Calculated properties

Q: What does DD-PBE0 on HSE06 geometries give for Zr on Hf's site next to a vacancy of O in HfO2 (Pca21) (charge -1, spin 1/2, on the O site with 4 Hf at a mean 2.18 Å, about C1 symmetry, nucleus: Hf with 7 O at 2.04 to 2.22 Å, 3.93 Å from the atom with the most spin) (remark: the electron may be partly the host's own)?
A: The atomic spin population (Voronoi partitioning) is 0.005 electrons.

Q: What does DFT-HSE06 give for the point defect Ag_Si in 4H-SiC (4H polytype, charge 0, spin 3/2, on the hexagonal site of Si, about C3v symmetry, nucleus: Ag with 4 C at 2.14 to 2.15 Å, part of the defect and with the most spin)?
A: The atomic spin population (Voronoi partitioning) is 0.464 electrons, the s-orbital spin population in the atom's PAW sphere is -0.013 electrons, the integrated p spin density inside the atomic PAW sphere is 0.081 electrons, the integrated d spin density inside the atomic PAW sphere is 0.251 electrons and the f-orbital spin population in the atom's PAW sphere is 0.002 electrons.